Q: What does r2SCAN+D3(BJ) give for Mg2AgH5 in Cmcm?
A: The formation energy is -0.04 eV/atom.

Task: estimate the DFT-PBEsol result for RbLiTeBr4Cl2 in C2.
Answer: formation energy -1.17 eV/atom

Task: estimate the DFT-r2SCAN result for AgCu2Cl4 in P-42m.
Answer: formation energy -0.64 eV/atom

Q: What does DFT-r2SCAN give for Fe6PtPdNi2 in P4mm (remark: doubtful: it includes the strain energy of another functional's geometry)?
A: The formation energy is -0.09 eV/atom.

Task: estimate the DFT (LDA) result for Ta2Co3Ir in R-3m (remark: doubtful: it includes the strain energy of another functional's geometry).
Answer: formation energy -0.28 eV/atom

Task: estimate the SevenNet-l3i5 (machine-learned potential) result for La2AlTe in R-3m (remark: doubtful: it relaxed to a cell whose proportions differ from the given one's by over 8%).
Answer: formation energy -0.87 eV/atom

Task: estimate the WC result for Cs2La2SSe3 in P3m1 (remark: doubtful: it includes the strain energy of another functional's geometry).
Answer: formation energy -1.82 eV/atom

Q: What does DFT-PBEsol give for Nb2AlSn3 in Fdd2?
A: The formation energy is -0.13 eV/atom.

Task: estimate the DFT (LDA) result for Hf6ZnBi2 in P-62m (remark: doubtful: it includes the strain energy of another functional's geometry).
Answer: formation energy -0.21 eV/atom

Task: estimate the DFT-PBEsol result for Co4Ge in C2/c (spins ferromagnetic).
Answer: formation energy -0.05 eV/atom

Q: What does DFT-PBEsol give for Mn4Co3Fe in P4/mmm?
A: The formation energy is 0.04 eV/atom.

Task: estimate the MACE-MPA-0 (machine-learned potential) result for FeRh4ZnCd2 in P4/mmm (remark: not the ground state).
Answer: formation energy -0.10 eV/atom

Task: estimate the SOGGA result for MgSn4Te5 in I4/m.
Answer: formation energy -0.38 eV/atom

Q: What does DFT (LDA) give for Bi8Te3 in R-3m (remark: doubtful: it includes the strain energy of another functional's geometry)?
A: The formation energy is -0.08 eV/atom.

Q: What does DFT-r2SCAN give for Pd3Ag2Pb in Cmmm?
A: The formation energy is -0.18 eV/atom.

Task: estimate the rMS-RPBEl result for NbIr2Co in P4/mmm (remark: doubtful: it includes the strain energy of another functional's geometry).
Answer: formation energy -0.49 eV/atom